Crystal  Theory  Remark  Minimum energy thermochemically required for the reaction at 0 K [eV]
gas-phase dissociative electron attachment e⁻ + BHMeCl → BHCl⁻ + CH3  PBE0-D3(BJ)//ωB97X-D3(BJ)  not checked against measurements  3.90